First-principles data

AlB2-type hafnium diboride in P6/mmm, hexagonal
functional: DFT (PBEsol)
density of states within about 0.2 eV of the Fermi energy: 0.103 states/eV per atom

Cu₂H₃O₁₀S₂Tl in C2/m, monoclinic
functional: r2SCAN meta-GGA
E_form: -1.19 eV atom⁻¹